Computed values

Sr2NiTeO6 (I4/m, No. 87), point defect Ca_Sr, substitution level 1/10 by r2SCAN (remark: not the ground state) → lattice parameter along the a axis 5.538 Å, c-axis length 8.022 Å, average distance from the dopant site to its 8 nearest neighbors 2.631 Å, ΔV/V (per-atom volumes) -0.556 %